monoclinic HfO2, substitutional strontium on the hafnium site complexed with a vacant oxygen site, charge -1, spin 1/2, on the O site with 3 Hf at a mean 2.08 Å, about C1 symmetry, nucleus: Sr with 6 O at 2.27 to 2.54 Å, part of the defect, 3.74 Å from the atom with the most spin
functional: PBEsol on HSE06 geometries
remark: the isotropic part lacks core polarization
isotropic ⁸⁷Sr hyperfine coupling a: -62.8 MHz
axial ⁸⁷Sr hyperfine coupling b (A∥ = a + 2b): -6.46 MHz

tetragonal SrTiO3 in I4/mcm, substitutional sodium on the strontium site complexed with substitutional sodium on the strontium site, charge -1, spin 1/2, about C1 symmetry, nucleus: Sr with 12 O at 2.59 to 2.93 Å, 2.79 Å from the atom with the most spin
functional: PBEsol on HSE06 geometries
remark: this charge is never the stable one; some of the distortion may be the host's own; the isotropic part lacks core polarization
isotropic ⁸⁷Sr hyperfine coupling a: 1.81 MHz
axial ⁸⁷Sr hyperfine coupling b (A∥ = a + 2b): -0.07 MHz